Ni$_3$Sn$_4$ (C2/m) was studied in DFT (r2SCAN), where its net magnetic moment μ equals 0.00 μ_B/atom.
Within G0W0@r²SCAN, CaAlGeN$_3$ (Cc) is found to have a calculated G₀W₀ quasiparticle band gap of 4.23 eV.
Within DFT (r2SCAN), MgAl2SiC3 (P63mc) is found to have a volume per atom of 11.0 Å³/atom.
Within hybrid DFT (HSE06), Na$_2$Si$_{25}$C$_{24}$H$_{15}$I (P1) is found to have a bandgap calculated with spin–orbit coupling (SOC) of 2.60 eV.
NaSc5Ir4Ag2 (P4/nmm, tetragonal) was studied in DFT (r2SCAN), where its volume per atom equals 18.2 Å³/atom.
Within DFT (r2SCAN), Cu$_4$MgO$_5$ (I4/m) is found to have a ΔE$_f$ of -1.08 eV per atom.
Within DFT (r2SCAN), the (11$\bar{2}$3) surface of Cu$_3$HfTa$_3$O$_{12}$ (R3c) is found to have a specific surface energy of 1.02 J m⁻².
Within DFT (r2SCAN), Tm2Ni12As7 (P-6) is found to have a ΔE$_f$ of -0.55 eV per atom.